Simulation summary

Within DFT (r2SCAN), hilgardite-1A (Ca2B5O9Cl·H2O) is found to have a wavenumber of the most intense infrared band of 941 1/cm, an intensity of the strongest IR band of 2038 km/mol, a sum of IR intensities of 16679 km/mol and a highest infrared-active longitudinal optical mode frequency of 3652 1/cm.
CB electrons in tetragonal GaAgGeSe4 (I-4, No. 82) was studied in r2SCAN + spin-orbit coupling, where its maximum power factor per unit relaxation time (PF/τ) at 300 K equals 6.8 ×10¹⁰ W/(m K² s), its maximum power factor per unit relaxation time (PF/τ) at 600 K equals 21 ×10¹⁰ W/(m K² s) and its maximum power factor per unit relaxation time (PF/τ) at 900 K equals 32 ×10¹⁰ W/(m K² s).